Compound  Space group  Case  Functional  DOS near E_F (about ±0.2 eV) [states/eV per atom]
GaRu₂  P6₃/mmc  at the lattice parameters of Ni₂Ga  PBEsol  1.178